According to HSE, the complex formed by Ti incorporated on the Al sublattice and Zr incorporated on the Al sublattice in AlN (aluminum nitride) (charge +1, spin 1/2, about Cs symmetry, nucleus: Al with 4 N at 1.86 to 1.90 Å, 3.23 Å from the atom with the most spin, mean of 2 alike) (remark: the isotropic part lacks core polarization) has a ²⁷Al isotropic hyperfine coupling constant of 4.46 MHz and a ²⁷Al dipolar hyperfine coupling b (A$_{∥}$ = a$_{iso}$ + 2b) of 0.77 MHz. At the r2SCAN+rVV10 level, Nb_3 adsorbed on TMS-functionalized α-cristobalite SiO$_{2}$(101) (2.4 O-TMS and 2.4 OH groups per nm²) (remark: this method missed its lab check; reactions weren't searched for, so a lower one may exist) shows a ΔE (surface-bond-breaking vs lowest-energy intact configuration) of -3.18 eV. At the r2SCAN+rVV10 level, the band of the antisymmetric Hf-N stretch of N bonded to two C and Hf (mixed with the rock of CH3 bonded to N; one mode per cell) at the reacting site after the step N-H* + Hf(NMe2)4 → N-Hf(NMe2)3* + HNMe2 on β-Si$_{3}$N$_{4}$(0001) with 6.0 NH$_{2}$/nm² and 6.0 NH/nm² (in-plane cell area of 1.5 nm²) (remark: the product may have lower forms) shows an average length of the stretching bonds of 2.070 Å and a Cartesian force constant of the bonded pair projected onto the bond axis of 14.4 eV/Å². At the LAK ΔSCF on r2SCAN geometries level, an In atom (with a share of the trapped electrons; neighbours O at 2.08, 2.22, 2.26, 2.45 and 2.46 Å; nearest metal Zn at 2.58 Å; 4.91 Å from the defect) at interstitial H (charge -1; as a hydroxyl; nearest metals Zn at 2.4 Å, Ga at 2.4 Å, Zn at 2.4 Å, Zn at 2.7 Å and Ga at 3.1 Å) in amorphous multicomponent oxide with In, Ga and Zn cations in a mole ratio of 2:1:3 (remark: not checked against measurements; a learned potential made the glass; it may ionize in a larger cell; metals trap two of the electrons, and in HSE06 such forms are almost never as stable as charge +1; without the cell's charged background, about 0.2 eV higher per unit of positive charge) shows an In 3d chemical shift in binding energy, referenced to the average of all In sites in the defect-free film of -1.07 eV. According to optB88-vdW//rev-vdW-DF2, AlH(CH3)2 adsorbed on Al-terminated γ-TiAl(110) precovered with 10.2 CH3 per nm² (in-plane cell area 1.37 nm²) (remark: the same calculation in rev-vdW-DF2 missed its lab check on clean surfaces; the surface itself rearranges; an adsorbed state may be short-lived; it may split as it lands; the layer has a lower arrangement that the search missed; may include a further rebuilding of the surface; it binds differently on the clean surface) has an E$_{ads}$ − E$_{ads}$(clean surface), positive if weaker of 0.88 eV. At the r2SCAN ΔSCF on r2SCAN+rVV10 geometries level, a surface O atom (bonded to 2 Ti, and to Si of the adsorbate; 0.9 Å below the adsorbate-free surface's top heavy atom) beside intact adsorbed SiH2Cl2 on surface-hydroxylated anatase TiO$_{2}$(001) (4.7 OH_t/nm²) (θ = 0.78 nm⁻²) (remark: its lab check passed, but had no case like this; the real surface's full reconstruction is left out; partly dissociated, with a bond stretched by over 18%) shows an O 1s core ionization energy (relative to the vacuum level of the surface with no adsorbate, calibrated using one experimental peak) of 536.83 eV, a ΔBE(O 1s) vs. the substrate peak of 1.18 eV, an O 1s BE shift from the substrate line (initial-state part only) of 0.37 eV and a final-state (screening) contribution to the O 1s binding energy shift from the substrate line of 0.81 eV. According to PBEsol ΔSCF on r2SCAN+rVV10 geometries, a surface Hf atom (bonded to 6 O and H, and to C of the adsorbate; 1.8 Å below the adsorbate-free surface's top heavy atom) beside intact adsorbed BMe3 on (-111)-oriented monoclinic HfO$_{2}$ after surface hydroxylation (2.3 × 10¹⁴ terminal and 2.3 × 10¹⁴ bridging OH groups/cm²) (θ = 0.76 nm⁻²) (remark: its lab check passed, but had no case like this; less sure for a transition metal in a compound) has a ΔBE(Hf 4f7/2) vs. the substrate peak of 0.16 eV. According to HSE06 on r2SCAN geometries, an In atom (bonded to 6 O at 2.08 to 2.58 Å) in amorphous In-Ga-Zn oxide (In:Ga:Zn = 2:1:1) (defect-free, quenched sample 8) (remark: such values missed their lab check, which had only other elements; a learned potential made the glass) has a ¹¹⁵In C_Q of 242 MHz.